Formula & System & Method & Remark & Transition level above valence band of GaN (0/-1) [eV] & Transition level below conduction band of GaN (0/-1) [eV] & Transition level above valence band of amorphous Si3N4 (0/-1) [eV] & Transition level below conduction band of amorphous Si3N4 (0/-1) [eV] \\
\hline
V_N near the interfaces of Si$_3$N$_4$ on polar-terminated GaN & GaN (0001) Ga-face against Si$_3$N$_4$, interface 1, 1.4 Å into GaN, site bonded to 4 Ga & HSE06 hybrid DFT & one site in one model; a lower state of another sort isn't counted; this method missed its lab check & 3.20 & 0.01 & 2.66 & 1.78 \\